Calculated properties

ordered In0.25Al0.75N (space group R3m, #160)
functional: r2SCAN+D3(BJ)
static dielectric constant κ: 9.0

magnesium aluminum gallium oxide Mg2AlGa3O8 (space group R-3m, #166)
functional: GGA-PBEsol
static dielectric constant κ: 9.8